Calculations on Al2As2P3Sb3 (No. 160) with DFT (LDA) yield a density of electronic states g(E) within roughly 0.2 eV on either side of the Fermi level of 0.296 states/eV per atom.
With r²SCAN+D3(BJ), we obtain for CuFO2 (No. 20) (under biaxial strain of -2% in the (001) plane) a density of electronic states g(E) within roughly 0.2 eV on either side of the Fermi level of 0.164 states/eV per atom, an elastic strain energy of 4.504 meV atom⁻¹ and an average in-plane stress (tensile positive) of -3.199 GPa.
With optB88-vdW, we obtain for the rubidium barium platinum oxide Rb2BaPtO4 (No. 119) (remark: doubtful: a missing or small moment may come from starting with too little spin, or none) a density of electronic states g(E) within roughly 0.2 eV on either side of the Fermi level of 1.427 states/eV per atom.
Calculations on Pd2Pb intermetallic (No. 194) with HSEsol yield a density of electronic states g(E) within roughly 0.2 eV on either side of the Fermi level of 0.367 states/eV per atom.
Calculations on Hf3Zr3PtCu intermetallic (No. 146) with HSE12s+SOC yield a density of electronic states g(E) within roughly 0.2 eV on either side of the Fermi level of 0.796 states/eV per atom.
Calculations on NbO2 (niobium dioxide) (No. 141) (under biaxial strain of +3% in the (001) plane) with DFT (LDA) yield a density of electronic states g(E) within roughly 0.2 eV on either side of the Fermi level of 0.325 states/eV per atom.
Calculations on LaLi3Al2 intermetallic (No. 191) (-0.5% uniaxial strain parallel to [11-20]) with SOGGA (remark: doubtful: the cells may differ in a second way, such as a distortion that only some of them made, so their differences needn't come from the stated change) yield a density of electronic states g(E) within roughly 0.2 eV on either side of the Fermi level of 0.725 states/eV per atom.
With DFT (LDA), we obtain for the potassium nickel cobalt hydride K2NiCoH6 (No. 164) a density of electronic states g(E) within roughly 0.2 eV on either side of the Fermi level of 0.467 states/eV per atom, a spin polarization near the Fermi level of -26.79 % and a largest local spin magnetic moment μ_spin of 0.206 μB.
With DFT-r2SCAN, we obtain for PtAg3 intermetallic (No. 194) (starting from the P63/mmc structure) a density of electronic states g(E) within roughly 0.2 eV on either side of the Fermi level of 0.268 states/eV per atom and an energy per atom referenced to the I4/mmm structure of 130.0 meV atom⁻¹.
With DFT-r2SCAN, we obtain for PSeU (No. 129) a density of electronic states g(E) within roughly 0.2 eV on either side of the Fermi level of 0.834 states/eV per atom, a spin polarization near the Fermi level of 83.87 % and a largest local spin magnetic moment μ_spin of 2.281 μB. In experiments on it, the ordered moment is 1.4 μB (ZrSiS type, for U).
Calculations on MgNbCu4 intermetallic (No. 216) with DFT-r2SCAN yield a density of electronic states g(E) within roughly 0.2 eV on either side of the Fermi level of 0.731 states/eV per atom.
With DFT-PBEsol, we obtain for the uranium ruthenium antimonide URuSb2 (No. 129) a density of electronic states g(E) within roughly 0.2 eV on either side of the Fermi level of 1.564 states/eV per atom, a spin polarization near the Fermi level of 60.51 % and a largest local spin magnetic moment μ_spin of 1.219 μB.
Calculations on the tungsten cobalt platinum silicide W2CoPtSi2 (No. 166) with MS-PBEl yield a density of electronic states g(E) within roughly 0.2 eV on either side of the Fermi level of 0.801 states/eV per atom.
With SOGGA, we obtain for ordered In0.5Ga0.5Bi (No. 12) a density of electronic states g(E) within roughly 0.2 eV on either side of the Fermi level of 0.396 states/eV per atom.
With r²SCAN+D3(BJ), we obtain for KOsOCl4 (C2/m) (+1.6% uniaxial strain along [010]) a density of electronic states g(E) within roughly 0.2 eV on either side of the Fermi level of 0.522 states/eV per atom, a spin polarization near the Fermi level of -66.04 % and a σ (uniaxial, tension positive) of 3.417 GPa.
With SCAN+rVV10, we obtain for SnSi3 (P-4m2) (on the lattice of GeSi3) a density of electronic states g(E) within roughly 0.2 eV on either side of the Fermi level of 0.030 states/eV per atom.